Calculated properties

Within r2SCAN, hexagonal PaZn₃ in P6₃/mmc is found to have a Drude plasma frequency calculated with r2SCAN of 3.37 eV, a 300 K resistivity of 8-nm-wide square nanowires calculated with the r²SCAN functional of 66.8 μΩ-cm, a Ziman resistivity ρ_e-ph at T = 77 K (r²SCAN) of 11.69 μΩ-cm, a temperature coefficient of resistivity (TCR) due to electron-phonon scattering at room temperature, calculated with r2SCAN of 0.34 % per K, a Drude mean free time of electrons at room temperature from the r2SCAN functional of 7.9 fs and an electrical resistivity anisotropy ratio (max/min) of 1.14.

tetragonal Sc₂MgH₂ in I4/mmm was studied in r2SCAN, where its Drude plasma frequency calculated with r2SCAN equals 3.44 eV, its 300 K resistivity of 8-nm-wide square nanowires calculated with the r²SCAN functional equals 26.2 μΩ-cm, its phonon contribution to the electrical resistivity at 77 K (Ziman formula) equals 2.56 μΩ-cm, its temperature coefficient of resistivity (TCR) due to electron-phonon scattering at room temperature, calculated with r2SCAN equals 0.397 % per K, its Drude mean free time of electrons at room temperature from the r2SCAN functional equals 18.7 fs and its resistivity anisotropy ρ_max/ρ_min (r2SCAN) equals 2.69.

YAlC in Cmcm was studied in r2SCAN, where its Drude plasma frequency calculated with r2SCAN equals 2.77 eV, its 300 K resistivity of 8-nm-wide square nanowires calculated with the r²SCAN functional equals 40.3 μΩ-cm, its Ziman resistivity ρ_e-ph at T = 77 K (r²SCAN) equals 1.91 μΩ-cm, its temperature coefficient of resistivity (TCR) due to electron-phonon scattering at room temperature, calculated with r2SCAN equals 0.46 % per K, its Drude mean free time of electrons at room temperature from the r2SCAN functional equals 28.2 fs and its resistivity anisotropy ρ_max/ρ_min (r2SCAN) equals 2.31.

Within r2SCAN, rhombohedral Li₄H in R3̄m is found to have a Drude plasma frequency calculated with r2SCAN of 5.50 eV, a 300 K resistivity of 8-nm-wide square nanowires calculated with the r²SCAN functional of 21.3 μΩ-cm, a Ziman resistivity ρ_e-ph at T = 77 K (r²SCAN) of 1.41 μΩ-cm, a temperature coefficient of resistivity (TCR) due to electron-phonon scattering at room temperature, calculated with r2SCAN of 0.412 % per K, a Drude mean free time of electrons at room temperature from the r2SCAN functional of 12.3 fs and a resistivity anisotropy ρ_max/ρ_min (r2SCAN) of 2.72.

Within r2SCAN, MoP in P-6m2 is found to have a Drude plasma frequency calculated with r2SCAN of 5.51 eV, a 300 K resistivity of 8-nm-wide square nanowires calculated with the r²SCAN functional of 17.2 μΩ-cm, a Ziman resistivity ρ_e-ph at T = 77 K (r²SCAN) of 0.96 μΩ-cm, a temperature coefficient of resistivity (TCR) due to electron-phonon scattering at room temperature of 0.41 % per K, a Drude mean free time of electrons at room temperature from the r2SCAN functional of 14.5 fs and a resistivity anisotropy ρ_max/ρ_min (r2SCAN) of 1.38.

Within r2SCAN, UZr3C4 in I4/mmm is found to have a Drude plasma frequency calculated with r2SCAN of 3.76 eV, a 300 K resistivity of 8-nm-wide square nanowires calculated with the r²SCAN functional of 26.2 μΩ-cm, a Ziman resistivity ρ_e-ph at T = 77 K (r²SCAN) of 1.11 μΩ-cm, a temperature coefficient of resistivity (TCR) due to electron-phonon scattering at room temperature, calculated with r2SCAN of 0.48 % per K, a Drude mean free time of electrons at room temperature from the r2SCAN functional of 18.1 fs and a resistivity anisotropy ρ_max/ρ_min (r2SCAN) of 2.28.

Within r2SCAN, B2 OsSi is found to have a Drude plasma frequency calculated with r2SCAN of 6.22 eV, a Ziman resistivity ρ_e-ph at T = 77 K (r²SCAN) of 0.75 μΩ-cm, a temperature coefficient of resistivity (TCR) due to electron-phonon scattering at room temperature, calculated with r2SCAN of 0.37 % per K, a Drude mean free time of electrons at room temperature from the r2SCAN functional of 27.3 fs, a resistivity anisotropy ρ_max/ρ_min (r2SCAN) of 1 and a phonon-limited resistivity at room temperature along the most conductive direction (r2SCAN) of 4.63 μΩ-cm.

Within r2SCAN, LiHf2Re in Fm-3m is found to have a Drude plasma frequency calculated with r2SCAN of 4.77 eV, a 300 K resistivity of 8-nm-wide square nanowires calculated with the r²SCAN functional of 29.7 μΩ-cm, a Ziman resistivity ρ_e-ph at T = 77 K (r²SCAN) of 3.90 μΩ-cm, a temperature coefficient of resistivity (TCR) due to electron-phonon scattering at room temperature of 0.359 % per K, a Drude mean free time of electrons at room temperature from the r2SCAN functional of 10.1 fs and a resistivity anisotropy ρ_max/ρ_min (r2SCAN) of 1.

Within r2SCAN, CsNi2In9 in P6/mmm is found to have a Drude plasma frequency calculated with r2SCAN of 3.68 eV, a 300 K resistivity of 8-nm-wide square nanowires calculated with the r²SCAN functional of 28.0 μΩ-cm, a Ziman resistivity ρ_e-ph at T = 77 K (r²SCAN) of 5.20 μΩ-cm, a temperature coefficient of resistivity (TCR) due to electron-phonon scattering at room temperature, calculated with r2SCAN of 0.34 % per K, a Drude mean free time of electrons at room temperature from the r2SCAN functional of 14.6 fs and a resistivity anisotropy ρ_max/ρ_min (r2SCAN) of 2.16.

CoPtO₂ delafossite was studied in r2SCAN, where its Drude plasma frequency calculated with r2SCAN equals 4.81 eV, its 300 K resistivity of 8-nm-wide square nanowires calculated with the r²SCAN functional equals 8.1 μΩ-cm, its Ziman resistivity ρ_e-ph at T = 77 K (r²SCAN) equals 0.65 μΩ-cm, its temperature coefficient of resistivity (TCR) due to electron-phonon scattering at room temperature equals 0.36 % per K, its Drude mean free time of electrons at room temperature from the r2SCAN functional equals 55.8 fs and its resistivity anisotropy ρ_max/ρ_min (r2SCAN) equals 1427.48.

tetragonal CaCoGeH in P4/nmm was studied in r2SCAN, where its Drude plasma frequency calculated with r2SCAN equals 2.77 eV, its 300 K resistivity of 8-nm-wide square nanowires calculated with the r²SCAN functional equals 43.6 μΩ-cm, its Ziman resistivity ρ_e-ph at T = 77 K (r²SCAN) equals 4.34 μΩ-cm, its temperature coefficient of resistivity (TCR) due to electron-phonon scattering at room temperature, calculated with r2SCAN equals 0.38 % per K, its Drude transport lifetime τ_tr at room temperature equals 21.4 fs and its resistivity anisotropy ρ_max/ρ_min (r2SCAN) equals 1.63.

Within r2SCAN, trigonal NiPtInSb in P3m1 is found to have a Drude plasma frequency calculated with r2SCAN of 5.47 eV, a 300 K resistivity of 8-nm-wide square nanowires calculated with the r²SCAN functional of 15.3 μΩ-cm, a Ziman resistivity ρ_e-ph at T = 77 K (r²SCAN) of 2.17 μΩ-cm, a temperature coefficient of resistivity (TCR) due to electron-phonon scattering at room temperature, calculated with r2SCAN of 0.351 % per K, a Drude mean free time of electrons at room temperature from the r2SCAN functional of 14.1 fs and an electrical resistivity anisotropy ratio (max/min) of 8.16.

LaIr2B2C in I4/mmm was studied in r2SCAN, where its Drude plasma frequency calculated with r2SCAN equals 4.78 eV, its 300 K resistivity of 8-nm-wide square nanowires calculated with the r²SCAN functional equals 27.8 μΩ-cm, its Ziman resistivity ρ_e-ph at T = 77 K (r²SCAN) equals 2.35 μΩ-cm, its temperature coefficient of resistivity (TCR) due to electron-phonon scattering at room temperature, calculated with r2SCAN equals 0.397 % per K, its Drude mean free time of electrons at room temperature from the r2SCAN functional equals 13.0 fs and its resistivity anisotropy ρ_max/ρ_min (r2SCAN) equals 1.77.

Within r2SCAN, tetragonal PaAs₂ in P4/nmm is found to have a Drude plasma frequency calculated with r2SCAN of 3.78 eV, a 300 K resistivity of 8-nm-wide square nanowires calculated with the r²SCAN functional of 40.3 μΩ-cm, a phonon contribution to the electrical resistivity at 77 K (Ziman formula) of 6.09 μΩ-cm, a temperature coefficient of resistivity (TCR) due to electron-phonon scattering at room temperature, calculated with r2SCAN of 0.349 % per K, a Drude mean free time of electrons at room temperature from the r2SCAN functional of 10.7 fs and a resistivity anisotropy ρ_max/ρ_min (r2SCAN) of 6.8.

Within r2SCAN, cubic La₃GaBr₃ in Pm3̄m is found to have a Drude plasma frequency calculated with r2SCAN of 2.37 eV, a 300 K resistivity of 8-nm-wide square nanowires calculated with the r²SCAN functional of 93.0 μΩ-cm, a Ziman resistivity ρ_e-ph at T = 77 K (r²SCAN) of 6.54 μΩ-cm, a temperature coefficient of resistivity (TCR) due to electron-phonon scattering at room temperature, calculated with r2SCAN of 0.35 % per K, a Drude mean free time of electrons at room temperature from the r2SCAN functional of 24.8 fs and a resistivity anisotropy ρ_max/ρ_min (r2SCAN) of 1.

Within r2SCAN, tetragonal SrNiGe₃ in I4mm is found to have a Drude plasma frequency calculated with r2SCAN of 4.82 eV, a 300 K resistivity of 8-nm-wide square nanowires calculated with the r²SCAN functional of 33.4 μΩ-cm, a phonon contribution to the electrical resistivity at 77 K (Ziman formula) of 3.26 μΩ-cm, a temperature coefficient of resistivity (TCR) due to electron-phonon scattering at room temperature, calculated with r2SCAN of 0.36 % per K, a Drude mean free time of electrons at room temperature from the r2SCAN functional of 10.5 fs and a resistivity anisotropy ρ_max/ρ_min (r2SCAN) of 1.55.

Within r2SCAN, tetragonal Y₄PSe₃ in I4/mmm is found to have a Drude plasma frequency calculated with r2SCAN of 5.01 eV, a 300 K resistivity of 8-nm-wide square nanowires calculated with the r²SCAN functional of 28.3 μΩ-cm, a Ziman resistivity ρ_e-ph at T = 77 K (r²SCAN) of 3.89 μΩ-cm, a temperature coefficient of resistivity (TCR) due to electron-phonon scattering at room temperature, calculated with r2SCAN of 0.36 % per K, a Drude mean free time of electrons at room temperature from the r2SCAN functional of 8.5 fs and a resistivity anisotropy ρ_max/ρ_min (r2SCAN) of 2.36.

Within r2SCAN, HfGeS in P4/nmm is found to have a Drude plasma frequency calculated with r2SCAN of 3.10 eV, a 300 K resistivity of 8-nm-wide square nanowires calculated with the r²SCAN functional of 54.6 μΩ-cm, a Ziman resistivity ρ_e-ph at T = 77 K (r²SCAN) of 2.83 μΩ-cm, a temperature coefficient of resistivity (TCR) due to electron-phonon scattering at room temperature of 0.37 % per K, a Drude mean free time of electrons at room temperature from the r2SCAN functional of 24.0 fs and a resistivity anisotropy ρ_max/ρ_min (r2SCAN) of 10.77.

Within r2SCAN, phi-AgIn₂ is found to have a Drude plasma frequency calculated with r2SCAN of 8.18 eV, a 300 K resistivity of 8-nm-wide square nanowires calculated with the r²SCAN functional of 24.9 μΩ-cm, a Ziman resistivity ρ_e-ph at T = 77 K (r²SCAN) of 3.01 μΩ-cm, a temperature coefficient of resistivity (TCR) due to electron-phonon scattering at room temperature, calculated with r2SCAN of 0.339 % per K, a Drude mean free time of electrons at room temperature from the r2SCAN functional of 5.6 fs and an electrical resistivity anisotropy ratio (max/min) of 1.12.

Within r2SCAN, Zr3SiN in Cmcm is found to have a Drude plasma frequency calculated with r2SCAN of 3.32 eV, a 300 K resistivity of 8-nm-wide square nanowires calculated with the r²SCAN functional of 26.6 μΩ-cm, a Ziman resistivity ρ_e-ph at T = 77 K (r²SCAN) of 3.14 μΩ-cm, a temperature coefficient of resistivity (TCR) due to electron-phonon scattering at room temperature of 0.406 % per K, a Drude mean free time of electrons at room temperature from the r2SCAN functional of 13.9 fs and a resistivity anisotropy ρ_max/ρ_min (r2SCAN) of 3.7.

Within r2SCAN, rock-salt LaSe is found to have a Drude plasma frequency calculated with r2SCAN of 5.47 eV, a 300 K resistivity of 8-nm-wide square nanowires calculated with the r²SCAN functional of 34.6 μΩ-cm, a Ziman resistivity ρ_e-ph at T = 77 K (r²SCAN) of 4.45 μΩ-cm, a temperature coefficient of resistivity (TCR) due to electron-phonon scattering at room temperature, calculated with r2SCAN of 0.35 % per K, a Drude mean free time of electrons at room temperature from the r2SCAN functional of 7.4 fs and a resistivity anisotropy ρ_max/ρ_min (r2SCAN) of 1.

rhombohedral TcRh₄ in R3̄m was studied in r2SCAN, where its Drude plasma frequency calculated with r2SCAN equals 7.84 eV, its 300 K resistivity of 8-nm-wide square nanowires calculated with the r²SCAN functional equals 11.8 μΩ-cm, its Ziman resistivity ρ_e-ph at T = 77 K (r²SCAN) equals 1.30 μΩ-cm, its temperature coefficient of resistivity (TCR) due to electron-phonon scattering at room temperature, calculated with r2SCAN equals 0.37 % per K, its Drude mean free time of electrons at room temperature from the r2SCAN functional equals 7.9 fs and its electrical resistivity anisotropy ratio (max/min) equals 2.51.

Within r2SCAN, ThPdIn in P-62m is found to have a Drude plasma frequency calculated with r2SCAN of 2.85 eV, a 300 K resistivity of 8-nm-wide square nanowires calculated with the r²SCAN functional of 44.6 μΩ-cm, a Ziman resistivity ρ_e-ph at T = 77 K (r²SCAN) of 9.82 μΩ-cm, a temperature coefficient of resistivity (TCR) due to electron-phonon scattering at room temperature, calculated with r2SCAN of 0.34 % per K, a Drude mean free time of electrons at room temperature from the r2SCAN functional of 13.1 fs and a resistivity anisotropy ρ_max/ρ_min (r2SCAN) of 1.8.

hexagonal Re₃H in P6₃22 was studied in r2SCAN, where its Drude plasma frequency calculated with r2SCAN equals 5.53 eV, its 300 K resistivity of 8-nm-wide square nanowires calculated with the r²SCAN functional equals 20.5 μΩ-cm, its Ziman resistivity ρ_e-ph at T = 77 K (r²SCAN) equals 2.96 μΩ-cm, its temperature coefficient of resistivity (TCR) due to electron-phonon scattering at room temperature, calculated with r2SCAN equals 0.37 % per K, its Drude mean free time of electrons at room temperature from the r2SCAN functional equals 7.9 fs and its electrical resistivity anisotropy ratio (max/min) equals 1.48.

γ-MgAgSb was studied in r2SCAN, where its Drude plasma frequency calculated with r2SCAN equals 2.46 eV, its 300 K resistivity of 8-nm-wide square nanowires calculated with the r²SCAN functional equals 82.3 μΩ-cm, its Ziman resistivity ρ_e-ph at T = 77 K (r²SCAN) equals 6.63 μΩ-cm, its temperature coefficient of resistivity (TCR) due to electron-phonon scattering at room temperature, calculated with r2SCAN equals 0.35 % per K, its Drude transport lifetime τ_tr at room temperature equals 24.4 fs and its resistivity anisotropy ρ_max/ρ_min (r2SCAN) equals 1.

Within r2SCAN, trigonal La₂PI₂ in P3̄m1 is found to have a Drude plasma frequency calculated with r2SCAN of 2.59 eV, a 300 K resistivity of 8-nm-wide square nanowires calculated with the r²SCAN functional of 55.1 μΩ-cm, a Ziman resistivity ρ_e-ph at T = 77 K (r²SCAN) of 10.04 μΩ-cm, a temperature coefficient of resistivity (TCR) due to electron-phonon scattering at room temperature, calculated with r2SCAN of 0.35 % per K, a Drude mean free time of electrons at room temperature from the r2SCAN functional of 13.3 fs and a resistivity anisotropy ρ_max/ρ_min (r2SCAN) of 70.81.

orthorhombic RhSb in Pnma was studied in r2SCAN, where its Drude plasma frequency calculated with r2SCAN equals 3.58 eV, its 300 K resistivity of 8-nm-wide square nanowires calculated with the r²SCAN functional equals 46.0 μΩ-cm, its Ziman resistivity ρ_e-ph at T = 77 K (r²SCAN) equals 5.48 μΩ-cm, its temperature coefficient of resistivity (TCR) due to electron-phonon scattering at room temperature, calculated with r2SCAN equals 0.354 % per K, its Drude mean free time of electrons at room temperature from the r2SCAN functional equals 12.1 fs and its electrical resistivity anisotropy ratio (max/min) equals 1.65.

Within r2SCAN, LaRu2As2 in I4/mmm is found to have a Drude plasma frequency calculated with r2SCAN of 4.20 eV, a 300 K resistivity of 8-nm-wide square nanowires calculated with the r²SCAN functional of 48.0 μΩ-cm, a Ziman resistivity ρ_e-ph at T = 77 K (r²SCAN) of 19.76 μΩ-cm, a temperature coefficient of resistivity (TCR) due to electron-phonon scattering at room temperature, calculated with r2SCAN of 0.34 % per K, a Drude mean free time of electrons at room temperature from the r2SCAN functional of 3.3 fs and an electrical resistivity anisotropy ratio (max/min) of 3.82.

Within r2SCAN, tetragonal LiNi₂Al₄ in I4₁/amd is found to have a Drude plasma frequency calculated with r2SCAN of 6.84 eV, a 300 K resistivity of 8-nm-wide square nanowires calculated with the r²SCAN functional of 17.0 μΩ-cm, a phonon contribution to the electrical resistivity at 77 K (Ziman formula) of 0.69 μΩ-cm, a temperature coefficient of resistivity (TCR) due to electron-phonon scattering at room temperature, calculated with r2SCAN of 0.40 % per K, a Drude mean free time of electrons at room temperature from the r2SCAN functional of 15.3 fs and a resistivity anisotropy ρ_max/ρ_min (r2SCAN) of 1.07.

LaCuIn in P-62m was studied in r2SCAN, where its Drude plasma frequency calculated with r2SCAN equals 2.56 eV, its 300 K resistivity of 8-nm-wide square nanowires calculated with the r²SCAN functional equals 63.6 μΩ-cm, its Ziman resistivity ρ_e-ph at T = 77 K (r²SCAN) equals 15.62 μΩ-cm, its temperature coefficient of resistivity (TCR) due to electron-phonon scattering at room temperature, calculated with r2SCAN equals 0.34 % per K, its Drude transport lifetime τ_tr at room temperature equals 10.0 fs and its resistivity anisotropy ρ_max/ρ_min (r2SCAN) equals 1.7.

Ta2Te in P4/nmm was studied in r2SCAN, where its Drude plasma frequency calculated with r2SCAN equals 2.23 eV, its 300 K resistivity of 8-nm-wide square nanowires calculated with the r²SCAN functional equals 210.3 μΩ-cm, its Ziman resistivity ρ_e-ph at T = 77 K (r²SCAN) equals 48.01 μΩ-cm, its temperature coefficient of resistivity (TCR) due to electron-phonon scattering at room temperature, calculated with r2SCAN equals 0.35 % per K, its Drude mean free time of electrons at room temperature from the r2SCAN functional equals 4.1 fs and its electrical resistivity anisotropy ratio (max/min) equals 3.99.

cubic LiPd₂Sn in Fm3̄m was studied in r2SCAN, where its Drude plasma frequency calculated with r2SCAN equals 7.62 eV, its 300 K resistivity of 8-nm-wide square nanowires calculated with the r²SCAN functional equals 21.5 μΩ-cm, its Ziman resistivity ρ_e-ph at T = 77 K (r²SCAN) equals 1.94 μΩ-cm, its temperature coefficient of resistivity (TCR) due to electron-phonon scattering at room temperature, calculated with r2SCAN equals 0.35 % per K, its Drude mean free time of electrons at room temperature from the r2SCAN functional equals 9.1 fs and its resistivity anisotropy ρ_max/ρ_min (r2SCAN) equals 1.